With r2SCAN+rVV10, we obtain for the reaction Si3H8(g) → Si2H5* + SiH3* (dissociative adsorption) at two bonded surface atoms (bare Si and bare Si) on otherwise H-covered Si(110) (1.25 nm² cell) a difference in zero-point energy between the transition state and the adsorbed state of -0.05 eV, a zero-point energy correction to the transition-state energy relative to the separated reactants of -0.02 eV, a change in zero-point energy on adsorption, before reaction of 0.03 eV and a zero-point energy correction to the reaction energy from the separated reactants to the product of 0.08 eV.